DFT results

Q: What does DFT-r2SCAN give for ScFeCo4 (F-43m)?
A: The field gradient Vzz (Sc) is 0.00 ×10²¹ V/m², the field gradient Vzz (Fe) is 0.00 ×10²¹ V/m², the field gradient Vzz (Co) is -5.87 ×10²¹ V/m², the field gradient's asymmetry (Co) is 0.00, the quadrupole coupling size (Co) is 59.7 MHz and the highest NQR line (Co) is 12.8 MHz.

Task: estimate the r²SCAN+U result for NaBiCoF6 (P-31c).
Answer: field gradient Vzz (Na) 0.44 ×10²¹ V/m², field gradient's asymmetry (Na) 0.00, quadrupole coupling size (Na) 1.12 MHz, highest NQR line (Na) 0.559 MHz, field gradient Vzz (Bi) -1.63 ×10²¹ V/m² and field gradient's asymmetry (Bi) 0.05

Task: estimate the r²SCAN+rVV10 result for BaAgAmSe3 (Cmcm).
Answer: field gradient Vzz (Ag) -2.45 ×10²¹ V/m², field gradient's asymmetry (Ag) 0.95, field gradient Vzz (Ba) -1.32 ×10²¹ V/m², field gradient's asymmetry (Ba) 0.01, quadrupole coupling size (Ba) 7.55 MHz and highest NQR line (Ba) 3.77 MHz

Q: What does r²SCAN+rVV10 give for AsF5 (P63/mmc)?
A: The field gradient Vzz (As) is -3.43 ×10²¹ V/m², the field gradient's asymmetry (As) is 0.00, the quadrupole coupling size (As) is 25.8 MHz and the highest NQR line (As) is 12.9 MHz.

Task: estimate the r²SCAN+rVV10 result for FrAl(NH2)4 (P4/n).
Answer: field gradient Vzz (N) -7.01 ×10²¹ V/m², field gradient's asymmetry (N) 0.74, quadrupole coupling size (N) 3.46 MHz and highest NQR line (N) 3.24 MHz

Q: What does r²SCAN+U+rVV10 give for CsTlCuCl6 (C2)?
A: The field gradient Vzz (Cs) is -6.31 ×10²¹ V/m², the field gradient's asymmetry (Cs) is 0.05, the quadrupole coupling size (Cs) is 0.524 MHz, the highest NQR line (Cs) is 0.112 MHz, the field gradient Vzz (Tl) is -12.8 ×10²¹ V/m² and the field gradient's asymmetry (Tl) is 0.85.

Task: estimate the DFT-r2SCAN result for Pd2AgSb2 (C2/m).
Answer: field gradient Vzz (Sb) 6.13 ×10²¹ V/m², field gradient's asymmetry (Sb) 0.59, quadrupole coupling size (Sb) 80.5 MHz and highest NQR line (Sb) 22.8 MHz

Task: estimate the r²SCAN+rVV10 result for Rb2YInCl6 (P21/c).
Answer: field gradient Vzz (In) 1.57 ×10²¹ V/m², field gradient's asymmetry (In) 0.97, quadrupole coupling size (In) 29.3 MHz and highest NQR line (In) 4.48 MHz

Q: What does DFT-r2SCAN give for AgZn (Cmcm)?
A: The field gradient Vzz (Ag) is -3.38 ×10²¹ V/m², the field gradient's asymmetry (Ag) is 0.15, the field gradient Vzz (Zn) is 3.13 ×10²¹ V/m², the field gradient's asymmetry (Zn) is 0.18, the quadrupole coupling size (Zn) is 9.25 MHz and the highest NQR line (Zn) is 2.76 MHz.

Task: estimate the DFT-r2SCAN result for Co2ZnIn5 (P42/m).
Answer: field gradient Vzz (Co) 1.32 ×10²¹ V/m², field gradient's asymmetry (Co) 0.34, quadrupole coupling size (Co) 13.4 MHz, highest NQR line (Co) 2.83 MHz, field gradient Vzz (Zn) -10.6 ×10²¹ V/m² and field gradient's asymmetry (Zn) 0.12

Task: estimate the r²SCAN+rVV10 result for Ba3As2 (R-3c).
Answer: field gradient Vzz (Ba) 14.8 ×10²¹ V/m², field gradient's asymmetry (Ba) 0.32, quadrupole coupling size (Ba) 84.3 MHz, highest NQR line (Ba) 42.8 MHz, field gradient Vzz (As) 1.82 ×10²¹ V/m² and field gradient's asymmetry (As) 0.00

Q: What does DFT-r2SCAN give for Y8CuAl3 (P63mc)?
A: The field gradient Vzz (Cu) is 2.61 ×10²¹ V/m², the field gradient's asymmetry (Cu) is 0.00, the quadrupole coupling size (Cu) is 13.9 MHz, the highest NQR line (Cu) is 6.93 MHz, the field gradient Vzz (Al) is 0.90 ×10²¹ V/m² and the field gradient's asymmetry (Al) is 0.76.

Task: estimate the r²SCAN+U+rVV10 result for NaAgCoBr4 (I-4).
Answer: field gradient Vzz (Na) 0.65 ×10²¹ V/m², field gradient's asymmetry (Na) 0.00, quadrupole coupling size (Na) 1.65 MHz, highest NQR line (Na) 0.823 MHz, field gradient Vzz (Ag) 4.54 ×10²¹ V/m² and field gradient's asymmetry (Ag) 0.00

Task: estimate the DFT-r2SCAN result for IrZnIn2 (P63/mmc).
Answer: field gradient Vzz (Zn) 12.1 ×10²¹ V/m², field gradient's asymmetry (Zn) 0.00, quadrupole coupling size (Zn) 35.8 MHz, highest NQR line (Zn) 10.7 MHz, field gradient Vzz (In) -6.15 ×10²¹ V/m² and field gradient's asymmetry (In) 0.00

Q: What does DFT-r2SCAN give for Ce2RhN3 (Immm)?
A: The field gradient Vzz (Rh) is -4.24 ×10²¹ V/m² and the field gradient's asymmetry (Rh) is 0.25.

Q: What does DFT-r2SCAN give for SrCa2LaCu (P4/mmm)?
A: The field gradient Vzz (Sr) is 1.40 ×10²¹ V/m², the field gradient's asymmetry (Sr) is 0.00, the quadrupole coupling size (Sr) is 10.3 MHz, the highest NQR line (Sr) is 1.72 MHz, the field gradient Vzz (Ca) is -4.34 ×10²¹ V/m² and the field gradient's asymmetry (Ca) is 0.09.

Task: estimate the DFT-r2SCAN result for BaGe2O2N2 (Pbcn).
Answer: field gradient Vzz (Ba) 9.10 ×10²¹ V/m², field gradient's asymmetry (Ba) 0.64, quadrupole coupling size (Ba) 51.9 MHz, highest NQR line (Ba) 27.7 MHz, field gradient Vzz (Ge) -5.28 ×10²¹ V/m² and field gradient's asymmetry (Ge) 0.36

Task: estimate the DFT-r2SCAN result for Zr7Ta (Fm-3m).
Answer: field gradient Vzz (Ta) 0.00 ×10²¹ V/m²

Task: estimate the r²SCAN+U result for Ac2TiVO6 (P21/c).
Answer: field gradient Vzz (V) 0.40 ×10²¹ V/m², field gradient's asymmetry (V) 0.43, quadrupole coupling size (V) 0.497 MHz and highest NQR line (V) 0.104 MHz

Task: estimate the DFT-r2SCAN result for Cd2PaPuO8 (Cmmm).
Answer: field gradient Vzz (Cd) 3.07 ×10²¹ V/m² and field gradient's asymmetry (Cd) 0.31

Q: What does DFT-r2SCAN give for LaCuGa2 (Cmmm)?
A: The field gradient Vzz (La) is 2.90 ×10²¹ V/m², the field gradient's asymmetry (La) is 0.38, the quadrupole coupling size (La) is 14.4 MHz, the highest NQR line (La) is 3.05 MHz, the field gradient Vzz (Cu) is -1.19 ×10²¹ V/m² and the field gradient's asymmetry (Cu) is 0.08.

Task: estimate the DFT-r2SCAN result for LaMg4Ru (Pmma).
Answer: field gradient Vzz (La) 21.0 ×10²¹ V/m², field gradient's asymmetry (La) 0.16, quadrupole coupling size (La) 105 MHz, highest NQR line (La) 22.3 MHz, field gradient Vzz (Ru) 14.5 ×10²¹ V/m² and field gradient's asymmetry (Ru) 0.23

Q: What does DFT-r2SCAN give for SrMnN2 (P21/c)?
A: The field gradient Vzz (Sr) is -7.22 ×10²¹ V/m², the field gradient's asymmetry (Sr) is 0.66, the quadrupole coupling size (Sr) is 53.2 MHz, the highest NQR line (Sr) is 8.56 MHz, the field gradient Vzz (Mn) is -3.64 ×10²¹ V/m² and the field gradient's asymmetry (Mn) is 0.84.

Task: estimate the r²SCAN+rVV10 result for C14H16N4S2Si (P-1).
Answer: field gradient Vzz (Si) -5.31 ×10²¹ V/m² and field gradient's asymmetry (Si) 0.87